Within LDA on r²SCAN+rVV10 geometries, a free-standing ZrO2 slab (parent phase: tetragonal P42/nmc, orientation: (101), cation layers: 6) (1 Ta replacing Zr plus 1 N replacing O per 45 Å² cell, dopants in the surface cation layer, no adsorbates, indices w.r.t. the 3.6 × 3.6 × 5.2 Å cell) (remark: the same calculation in r2SCAN+rVV10 missed its lab check) is found to have an energy of segregation from the centre of the film (negative if favourable) of -0.272 eV per Ta.
an unsupported 6-cation-layer (001) slab cleaved from ferroelectric o-Hf0.5Zr0.5O2 (Pca21) (polar axis c, Hf and Zr in alternate planes, 1×2 cell, with 2 × (OH⁻ added on the positive face and H⁺ added on the negative face), doped with 1 Ta for Hf and 1 N for O per 53 Å² cell, dopants in the outermost cation layer at the polarization's negative face) was studied in r²SCAN+rVV10 (remark: this method missed its lab check), where its energy of segregation from the centre of the film (negative if favourable) equals -1.116 eV per Ta.